{"compound": "Tl₂ReTc₃O₁₆", "space_group": "P1̄, triclinic", "method": "G0W0 from r2SCAN", "calculated G₀W₀ quasiparticle band gap [eV]": 4.00}
{"compound": "Zr₂AlN(101̄0) slab", "space_group": "P6₃/mmc, hexagonal", "method": "r2SCAN meta-GGA", "surface energy per unit area [J/m2]": 1.61}